DFT results

- tetragonal Zr<sub>3</sub>TiO<sub>8</sub> (space group I-42m, No. 121): DD-r2SCANH with spin-orbit coupling calculated energy gap 5.64 eV
- orthorhombic InSbSe<sub>3</sub> (space group Cmc2<sub>1</sub>, No. 36): G0W0 with spin-orbit coupling calculated energy gap 1.36 eV; vs measured: InSbSe3 (α, orthorhombic): band gap 1.1 eV